compound, symmetry, case, theory, ħω_p (Drude) [eV]
Mo-Tc compound Mo3Tc, #225, "wavelength: 633, thickness: 10", "r²SCAN, from the optical spectrum", 7.98
lutetium cobalt silicide LuCo2Si2, #139, -, "r²SCAN, from the optical spectrum", 4.17
Hf4CN2S2, P-3m1, "wavelength: 633, thickness: 10", "PBEsol, from the optical spectrum", 4.07
Li-Mg-Hg-Cd compound LiMg2HgCd2, #51, "wavelength: 250, thickness: 10", "PBEsol, from the optical spectrum", 6.70
Pt-Zn-In-Sn compound Pt2ZnIn2Sn, #115, "wavelength: 633, thickness: 10", "r²SCAN, from the optical spectrum", 7.08
barium copper telluride BaCuTe2, #129, "wavelength: 633, thickness: 10", "r²SCAN, from the optical spectrum", 4.76
RuBr2F, #71, -, "r²SCAN+rVV10, from the optical spectrum", 1.79
RaZn2, P6/mmm, -, "r²SCAN, from the optical spectrum", 4.66
scandium hafnium mercury carbide Sc2HfHg3C2, #164, -, "r²SCAN+rVV10, from the optical spectrum", 4.37
magnesium platinum silicide MgPtSi, #62, -, "r²SCAN+rVV10, from the optical spectrum", 4.78
InSbTe, #156, "wavelength: 532, thickness: 10", "PBE, from the optical spectrum", 7.41
YCu, Cmcm, -, "r²SCAN, from the optical spectrum", 3.75